{"formula": "Ti3ZnN", "sg": "P63/mmc", "case": "O substituting for N, 1 in 6", "xc": "r²SCAN", "DOS within ~0.4 eV of EF [states/eV per atom]": 0.431}
{"formula": "monoclinic GaInTi4", "sg": "C2/m, No. 12", "xc": "GGA-PBEsol", "calculated band gap Eg [eV]": 0.00}
{"formula": "orthorhombic Al2AsSb(010) slab", "sg": "Pmc21, No. 26", "case": "21.7 Å film", "xc": "HISS", "electron affinity (EA) [eV]": 3.88}
{"formula": "BaPt2Ga2", "sg": "P4/nmm", "case": "neutral Ga vacancy (5-fold site), 30-atom cell, from the pure elements", "xc": "PET-MAD-S 1.6 (machine-learned potential)", "formation enthalpy [eV]": 1.76}
{"formula": "Au4In7Bi", "sg": "P-43m", "case": "neutral Au interstitial, 24-atom cell", "xc": "r²SCAN", "largest displacement magnitude among host-lattice atoms [Å]": 0.181}
{"formula": "monoclinic AlWO4", "sg": "C2/m, No. 12", "case": "bismuth atom occupying an aluminum lattice site, 1 in 8", "xc": "HSE12s", "calculated largest energy gap near the Fermi level [eV]": 1.665, "calculated HOMO-LUMO gap [eV]": 1.665}
{"formula": "W", "sg": "Pm-3n", "case": "(311) surface, 4.4 Å film", "xc": "r²SCAN+SOC", "DOS within ~0.2 eV of EF [states/eV per atom]": 0.865}
{"formula": "tetragonal ScSbSe(110) slab", "sg": "P4/nmm, No. 129", "case": "13.4 Å film", "xc": "SCAN+rVV10", "remark": "doubtful", "DOS within ~0.2 eV of EF [states/eV per atom]": 0.477}
{"formula": "rhombohedral In4ZnP4S", "sg": "R3m, No. 160", "xc": "HSE06", "calculated minimum direct band gap [eV]": 1.385}
{"formula": "rhombohedral CuCo2Sc4(0001) slab", "sg": "R-3m, No. 166", "case": "14.1 Å film", "xc": "HISS", "calculated band gap Eg [eV]": 0.00}
{"formula": "orthorhombic La2MgBaO5", "sg": "Immm, No. 71", "xc": "MS1", "calculated largest energy gap near the Fermi level [eV]": 3.108, "calculated HOMO-LUMO gap [eV]": 3.108}
{"formula": "Sr2Bi2O2Se3", "sg": "C2/m", "case": "P substituting for Se (10-fold site), 1 in 9", "xc": "PBEsol+D3", "remark": "doubtful: it includes the strain energy of another functional's geometry", "energy of substitution [eV]": 2.01}
{"formula": "orthorhombic LaSeCl(100) slab", "sg": "Pnma, No. 62", "case": "18.8 Å film", "xc": "r²SCAN", "electron affinity (EA) [eV]": 4.42}
{"formula": "cubic indium disilicate (In2Si2O7)", "sg": "Fd-3m, No. 227", "xc": "HSE06", "calculated largest energy gap near the Fermi level [eV]": 3.710, "calculated HOMO-LUMO gap [eV]": 3.710}
{"formula": "CaPtPdAl2", "sg": "P4/nmm", "case": "neutral Al-on-Pt antisite, 40-atom cell", "xc": "HSE06", "DOS within ~0.4 eV of EF [states/eV per atom]": 0.384}
{"formula": "tetragonal lead iron tantalate (Pb2FeTaO6)", "sg": "I4/m, No. 87", "case": "(100) surface, 8.4 Å film", "xc": "GGA-PBEsol", "remark": "not the ground state", "highest spin moment of any atom [μ_B]": 3.782}
{"formula": "monoclinic AlNi2P(010) slab", "sg": "P21/c, No. 14", "case": "8.2 Å film", "xc": "vdW-DF3-opt1", "vacuum work function [eV]": 4.84}
{"formula": "Ti9MnGe7", "sg": "P1", "case": "middle pair", "xc": "HSEsol", "remark": "doubtful: it includes the strain energy of another functional's geometry", "energy of the pair relative to the two isolated defects [eV]": 0.331}
{"formula": "trigonal GaIn5Se3S3", "sg": "P3m1, No. 156", "xc": "r²SCAN+rVV10", "remark": "doubtful: it includes the strain energy of another functional's geometry", "ΔEf [eV atom⁻¹]": -0.68}
{"formula": "orthorhombic gadolinium(III) telluride (Gd2Te3)", "sg": "Pnma, No. 62", "xc": "TASK", "net magnetic moment μ [μB per atom]": 2.80}
{"formula": "CrPt3", "sg": "P63/mmc", "case": "(0001) surface, 6.7 Å film", "xc": "GGA-PBEsol", "DOS within ~0.2 eV of EF [states/eV per atom]": 1.587, "DOS spin polarization near EF [%]": 46.67, "highest spin moment of any atom [μ_B]": 2.963}
{"formula": "trigonal Pd3Sc2Mg(10-10) slab", "sg": "P-3m1, No. 164", "case": "7.9 Å film", "xc": "MACE-MPA-0 (machine-learned potential)", "specific surface energy [J m⁻²]": 1.23}
{"formula": "orthorhombic InBaP", "sg": "Pnma, No. 62", "case": "selenium atom occupying a phosphorus lattice site, 1 in 8", "xc": "HSE06", "DOS within ~0.4 eV of EF [states/eV per atom]": 0.213}
{"formula": "monoclinic Rh2BaSi2(010) slab", "sg": "P21/c, No. 14", "case": "13.3 Å film", "xc": "BEEF-vdW", "remark": "doubtful: it includes the strain energy of another functional's geometry", "specific surface energy [J m⁻²]": 1.24}